Simulation summary

HSE06 on r²SCAN geometries predicts that a Zn atom (bonded to 4 O; 3.82 Å from the defect) at interstitial H (charge +1; as a hydroxyl; nearest metals Zn at 2.4 Å, Zn at 2.5 Å, In at 2.6 Å, In at 2.9 Å and Zn at 2.9 Å) in amorphous In-Zn oxide (In:Zn = 1:3) (remark: such values missed their lab check; a learned potential made the glass; includes a lasting rearrangement of the glass) has a quadrupole coupling C_Q of ⁶⁷Zn of 20.7 MHz.

HSE06 on r²SCAN geometries predicts that a Zn atom (neighbours O at 1.92, 1.95, 1.97 and 2.13 Å; nearest metal Zn at 2.94 Å; 2.45 Å from the defect) at interstitial H (charge +1; as a hydroxyl; nearest metals Zn at 2.4 Å, Zn at 2.4 Å, Zn at 2.5 Å, Zn at 2.8 Å and Zn at 2.8 Å) in amorphous In-Zn oxide (In:Zn = 1:5) (remark: such values missed their lab check; a learned potential made the glass) has a quadrupole coupling C_Q of ⁶⁷Zn of -21.8 MHz and a field-gradient asymmetry η of 0.68.

LAK on r²SCAN geometries predicts that a Zn atom (bonded to 4 O; to 5 O without the defect; 3.54 Å from the defect) at interstitial H (charge -1; as H on metal; nearest metals Zn at 1.6 Å, In at 1.9 Å, In at 2.8 Å, Ga at 3.1 Å and In at 3.4 Å) in amorphous In-Ga-Zn-O (In:Ga:Zn = 3:2:1) (remark: such values missed their lab check; a learned potential made the glass; usually not the lowest form at this charge; includes a lasting rearrangement of the glass) has a quadrupole coupling C_Q of ⁶⁷Zn of 20.5 MHz.

LAK on r²SCAN geometries predicts that a Zn atom (bonded to 4 O; 2.40 Å from the defect) at an O vacancy holding one H (charge +1; as H on metal; the missing O was bonded to 1 Ga and 3 Zn; nearest metals Ga at 1.8 Å, Zn at 2.3 Å, Zn at 2.4 Å, Zn at 2.5 Å and Zn at 3.6 Å) in non-crystalline Ga-Zn oxide of metal composition Ga:Zn = 1:2 (remark: such values missed their lab check; a learned potential made the glass) has a quadrupole coupling C_Q of ⁶⁷Zn of -24.3 MHz.

LAK on r²SCAN geometries gives a Zn atom (bonded to 4 O; 2.47 Å from the defect) at an O vacancy (charge +2; the missing O was bonded to 1 In and 3 Zn; nearest metals Zn at 2.0 Å, Zn at 2.5 Å, In at 2.5 Å, Zn at 2.9 Å and Zn at 3.2 Å) in a-InGaZnO4 at a low density of 4.75 g/cm³ (remark: such values missed their lab check; a learned potential made the glass) a quadrupole coupling C_Q of ⁶⁷Zn of -40.5 MHz.

r²SCAN gives a Zn atom (bonded to 4 O at 1.90 to 2.06 Å) in amorphous In-Ga-Zn-O (In:Ga:Zn = 2:1:3) (quenched structure 3, no defects) (remark: such values missed their lab check; a learned potential made the glass) a quadrupole coupling C_Q of ⁶⁷Zn of 38.3 MHz and a field-gradient asymmetry η of 0.33.

HSE06 on r²SCAN geometries gives a Zn atom (bonded to 4 O; 3.42 Å from the defect) at an O vacancy (charge +2; the missing O was bonded to 1 Ga and 3 Zn; nearest metals Zn at 2.2 Å, Zn at 2.3 Å, Zn at 2.3 Å, Ga at 2.7 Å and Zn at 3.2 Å) in amorphous In-Ga-Zn oxide (In:Ga:Zn = 1:1:2) (remark: such values missed their lab check; a learned potential made the glass) a quadrupole coupling C_Q of ⁶⁷Zn of 22.1 MHz.

r²SCAN gives a Zn atom (bonded to 4 O at 1.92 to 2.12 Å) in non-crystalline In-Zn oxide of metal composition In:Zn = 1:2 (quenched structure 4, no defects) (remark: such values missed their lab check; a learned potential made the glass) a quadrupole coupling C_Q of ⁶⁷Zn of -24.6 MHz and a field-gradient asymmetry η of 0.57.

HSE06 on r²SCAN geometries gives a Zn atom (bonded to 5 O at 1.93 to 2.23 Å) in amorphous In-Ga-Zn-O (In:Ga:Zn = 1:3:2) (quenched structure 6, no defects) (remark: such values missed their lab check; a learned potential made the glass) a quadrupole coupling C_Q of ⁶⁷Zn of -22.7 MHz.

r²SCAN gives a Zn atom (bonded to 4 O; 3.34 Å from the defect) at an O vacancy (charge 0; the missing O was bonded to 1 Ga and 3 Zn; nearest metals Ga at 1.5 Å, Zn at 1.6 Å, Zn at 2.7 Å, Zn at 2.8 Å and Zn at 3.1 Å) in amorphous Ga-Zn oxide (Ga:Zn = 1:5) (remark: such values missed their lab check; a learned potential made the glass) a quadrupole coupling C_Q of ⁶⁷Zn of -17.2 MHz and a field-gradient asymmetry η of 0.72.

HSE06 on r²SCAN geometries gives a Zn atom (bonded to 4 O; 3.15 Å from the defect) at an O vacancy (charge 0; the missing O was bonded to 1 Ga and 2 Zn; nearest metals Ga at 1.5 Å, Zn at 1.7 Å, Zn at 2.2 Å, Zn at 3.1 Å and Zn at 3.2 Å) in amorphous In-Ga-Zn-O (In:Ga:Zn = 1:1:4) (remark: such values missed their lab check; a learned potential made the glass) a quadrupole coupling C_Q of ⁶⁷Zn of 44.8 MHz.

HSE06 on r²SCAN geometries predicts that a Zn atom (bonded to 5 O; 3.89 Å from the defect) at an O vacancy (charge +2; the missing O was bonded to 3 Ga; nearest metals Ga at 1.9 Å, Ga at 2.6 Å, Ga at 2.8 Å, Ga at 3.0 Å and Ga at 3.0 Å) in non-crystalline Ga-Zn oxide of metal composition Ga:Zn = 5:1 (remark: such values missed their lab check; a learned potential made the glass; includes a lasting rearrangement of the glass) has a quadrupole coupling C_Q of ⁶⁷Zn of 30.3 MHz.

LAK on r²SCAN geometries predicts that a Zn atom (bonded to 4 O; 3.15 Å from the defect) at interstitial H (charge +1; as a hydroxyl; nearest metals Ga at 2.4 Å, Ga at 2.6 Å, Zn at 2.6 Å, Ga at 2.6 Å and Zn at 3.2 Å) in non-crystalline Ga-Zn oxide of metal composition Ga:Zn = 2:1 (remark: such values missed their lab check; a learned potential made the glass) has a quadrupole coupling C_Q of ⁶⁷Zn of 13.7 MHz.

r²SCAN predicts that a Zn atom (bonded to 4 O at 1.90 to 2.04 Å) (the lower in coupling of 2 such) in non-crystalline Ga-Zn oxide of metal composition Ga:Zn = 1:1 (quenched structure 8, no defects) (remark: such values missed their lab check; a learned potential made the glass) has a quadrupole coupling C_Q of ⁶⁷Zn of -22.0 MHz and a field-gradient asymmetry η of 0.85.

HSE06 on r²SCAN geometries predicts that a Zn atom (bonded to 5 O; 2.61 Å from the defect) at interstitial H (charge +1; as a hydroxyl; nearest metals Zn at 2.4 Å, Ga at 2.6 Å, Zn at 2.6 Å, Zn at 2.7 Å and In at 2.8 Å) in amorphous In-Ga-Zn-O (In:Ga:Zn = 5:1:6) (remark: such values missed their lab check; a learned potential made the glass; the sign means little, as η is near 1) has a quadrupole coupling C_Q of ⁶⁷Zn of -18.4 MHz.

r²SCAN predicts that a Zn atom (bonded to 4 O at 1.91 to 2.18 Å) in amorphous In-Zn oxide (In:Zn = 2:1) (defect-free, quenched sample 5) (remark: such values missed their lab check; a learned potential made the glass) has a quadrupole coupling C_Q of ⁶⁷Zn of 28.0 MHz and a field-gradient asymmetry η of 0.19.

r²SCAN gives a Zn atom (bonded to 4 O; 2.86 Å from the defect) at an O vacancy (charge 0; the missing O was bonded to 4 Zn; nearest metals Zn at 1.6 Å, Zn at 1.8 Å, Zn at 1.8 Å, Zn at 2.9 Å and Zn at 3.1 Å) in amorphous In-Ga-Zn-O (In:Ga:Zn = 1:3:6) (remark: such values missed their lab check; a learned potential made the glass) a quadrupole coupling C_Q of ⁶⁷Zn of 29.9 MHz and a field-gradient asymmetry η of 0.35.

HSE06 on r²SCAN geometries predicts that a Zn atom (bonded to 4 O; 3.20 Å from the defect) at interstitial H (charge -1; as H on metal; nearest metals Ga at 1.6 Å, In at 2.9 Å, In at 3.1 Å, Zn at 3.2 Å and In at 3.3 Å) in amorphous In-Ga-Zn-O (In:Ga:Zn = 10:1:1) (remark: such values missed their lab check; a learned potential made the glass; the structure isn't a minimum in HSE06; usually not the lowest form at this charge) has a quadrupole coupling C_Q of ⁶⁷Zn of 25.6 MHz.

r²SCAN gives a Zn atom (bonded to 4 O; 3.76 Å from the defect) at an O vacancy with one H 4.6 Å away (charge -1; as H on metal; the missing O was bonded to 3 In and 1 Zn; the metals nearest to the vacant site are In at 1.7 Å, In at 2.3 Å, In at 2.5 Å, In at 2.5 Å and Zn at 3.5 Å) in amorphous In-Zn oxide (In:Zn = 1:1) (remark: such values missed their lab check; a learned potential made the glass; it may ionize in a larger cell; metals trap two of the electrons, and in HSE06 such forms are almost never as stable as charge +1) a quadrupole coupling C_Q of ⁶⁷Zn of 25.6 MHz and a field-gradient asymmetry η of 0.51.